AgCu2Sn [Fm-3m], +3% biaxial strain in the (111) plane by DFT-PBE -> lattice parameter along the a axis 6.472 Å, crystal density 8.680 g/cc, average distance from each atom to its closest neighbor 2.705 Å, shortest Sn nearest-neighbour distance 2.700 Å, maximum first-shell bond length around tin 2.836 Å, strain perpendicular to the (111) plane -1.936 %
In2Ga2Al3P7 (indium gallium aluminum phosphide) [I-4m2, No. 119], -3% uniaxial strain along [001] by DFT-PBEsol (remark: doubtful) -> electron band mass 0.34 mₑ
Cs2HgTe [Fm-3m] by PBE+D3(BJ) -> static εr 13.0
Pb2TiSnO6 (lead titanium tin oxide) [Pmm2, No. 25] by DFT-PBE -> electron band mass 0.39 mₑ